DFT results

When tricarbonyl(trimethylenemethane)ruthenium adsorbed on a full inhibitor layer of benzoic acid (bound by PhCOOH + OH* → C7H5O2* + H2O; 0.7 per nm²) on methylated amorphous SiO2 (a model of SiOCH), with 2.8 Si-CH3 and 1.4 OH per nm² (1.45 nm² cell, gas at 10 Pa) is calculated with transition-state theory on HSE06-D3(BJ)//r2SCAN+rVV10 (remark: not checked against measurements; one patch of a glass that a learned potential made; the slab may have a lower form; with estimated vibrations), the log10 of the equilibrium fractional coverage by the intact molecule, ignoring reactions (250 °C) is -7.9.

When (cyclopentadienyl)tris(dimethylamido)hafnium adsorbed on a full inhibitor layer of hexafluoroacetylacetone (enol) (bound by Hhfac + NH2* → C5HO2F6* + NH3; 1.7 per nm²) on amorphous Si₃N₄ surface with 4.3 NH₂ nm⁻² and 4.3 NH nm⁻² (1.16 nm² surface unit cell, gas-phase pressure of 10 Pa) is calculated with transition-state theory on optB88-vdW//r2SCAN+rVV10 (remark: not checked against measurements; one patch of a glass that a learned potential made; the slab has a lower form; with estimated vibrations), the log10 of the equilibrium fractional coverage by the intact molecule, ignoring reactions (250 °C) is -7.2.

We ran transition-state theory on optB88-vdW//r2SCAN+rVV10 on tetrakis(dimethylamido)hafnium adsorbed on a full inhibitor layer of hexafluoroacetylacetone (enol) (bound by Hhfac → C5HO2F6* + ½ H2; 2.0 per nm²) on bare W(110) (1.48 nm² cell, gas at 10 Pa) (remark: not checked against measurements; with estimated vibrations) and found that its log10 of the equilibrium fractional coverage by the intact molecule, ignoring reactions (250 °C) is -4.6.

When methoxo(methyl)bis(methylcyclopentadienyl)hafnium adsorbed on a full inhibitor layer of aniline (bound by aniline → C6H6N* + ½ H2; 1.9 per nm²), less one molecule per cell, on bare Ru(0001) (1.57 nm² cell, gas at 10 Pa) is calculated with transition-state theory on optB88-vdW//r2SCAN+rVV10 (remark: not checked against measurements; with estimated vibrations), the log10 of the equilibrium fractional coverage by the intact molecule, ignoring reactions (250 °C) is -2.7.